Calculations on tetragonal Ba2Mn3As2O2 (I-4m2) (-1% uniaxial deformation along [110]) with MACE-MPA-0 (machine-learned potential) yield an energy relative to the unstrained structure of 0.576 meV per atom and a uniaxial stress σ (positive in tension) of -0.862 GPa.
Calculations on rutile SnO2 (P42/mnm) with GW (G0W0 from LDA) yield a calculated energy gap of 2.3 eV. In the lab, SnO2 (P42/mnm) shows a band gap of 3.6 eV (n-type).
With mBJ, we obtain for cadmium dolomite (MgCdC2O6) a calculated smallest valence-to-conduction band gap at the same k-point of 7.183 eV.
Calculations on hexagonal LaHg2 (P6/mmm) (-2% (0001) biaxial strain) with PBE (remark: without LO-TO splitting) yield a highest Γ-point phonon frequency of 121 cm⁻¹.
With r2SCAN, we obtain for monoclinic Sn2S3Te (C2) (at 0.5 GPa) an a of 11.70 Å, a unit cell dimension b of 5.858 Å, a cell length c of 6.104 Å, a D_calc of 4.122 g/cc, an average nearest-neighbour interatomic distance of 2.470 Å and a shortest center-to-vertex distance in the S coordination polyhedron of 2.417 Å.
Calculations on Cd4Sn3Pb (I-42m) (on the lattice of In4Sn3Pb) with PBE+D3 yield a DOS within ~0.2 eV of EF of 0.597 states/eV per atom.
Calculations on cubic trilithium antimonide (keeping the Li3Bi lattice) with SevenNet-0 (machine-learned potential) yield a GH of 8.09 GPa, a polycrystalline Young's modulus (Hill) of 21.60 GPa, an elastic stiffness constant C11 of 23.79 GPa, an elastic stiffness constant C12 of 20.82 GPa and an elastic stiffness constant C44 of 20.40 GPa.
With PBE0, we obtain for tetragonal HfSnO4 (P4/mmm) a calculated smallest valence-to-conduction band gap at the same k-point of 3.164 eV.